[WC] tetragonal ordered Al0.5In0.5Sb [P-4m2, No. 115] (remark: doubtful: it includes the strain energy of another functional's geometry): AlSb–InSb mixing energy (F-43m endmembers as reference) = 8.940 meV per atom